Computed values

DFT-r2SCAN predicts that the point defect V_{Cu}^{0} (site 3 of 4) in monoclinic PdAgCu4Sn2 [Pm] (32-atom supercell, elemental reference states) has a formation energy E_f of 0.2 eV.
DFT-HSE06 gives the point defect Ag_{Ti}^{0} (site 1 of 2) in trigonal Ti3AgS6 [P-31c] (40-atom supercell, elemental reference states) (remark: doubtful: it includes the strain energy of another functional's geometry) a formation energy E_f of 5.9 eV.
DFT-HSE06 predicts that the point defect V_{Na}^{0} (site 2 of 2) in orthorhombic Na3Sr2CaSb2Bi [Amm2] (36-atom supercell, elemental reference states) (remark: doubtful: it includes the strain energy of another functional's geometry) has a formation energy E_f of 1.6 eV.
DFT-PBEsol gives the point defect V_{Mn}^{0} in tetragonal Mn2FeInN [P4/mmm] (30-atom supercell, elemental reference states) (remark: doubtful: it relaxed to a cell whose proportions differ from the given one's by over 8%) a formation energy E_f of 0.3 eV.